First-principles data

At the HSE06 ΔSCF on r2SCAN+rVV10 geometries level, an O atom (in C6H13O3V; bonded to V) of the adsorbed product of the step O-VO(OiPr)2* + H → O-VO(OiPr)(OCMe2)* + H2 (earlier: VO(OiPr)3 binds at O-H and loses OiPr as iPrOH) on α-cristobalite SiO2 (101) with silanol number α_OH = 4.9 nm⁻² (single silanols) (coverage 0.61 per nm²) (remark: not checked against measurements; the product may have lower forms) shows a core-level O 1s binding-energy shift (relative to O bonded to V in gaseous VO(OiPr)3) of -0.78 eV.